DFT results

compound  case  functional  remark  result
gaseous Nb(tBu)F4  -  PBE0-D3(BJ)  -  central-atom-to-ligand Nb-C distance 2.151 Å; d_min(Nb-F), central atom to ligand 1.847 Å; max. Nb-F bond length (central atom to ligand) 1.873 Å; intrinsic atomic orbital charge on the central Nb 2.00 e; net atomic charge of the central niobium atom by Bader partitioning 2.83 e
gaseous NbMe⁻  quartet, anion of: methylniobium  ωB97X-D3(BJ)  a ground state's spin is unsure  Nb–C interatomic distance 2.200 Å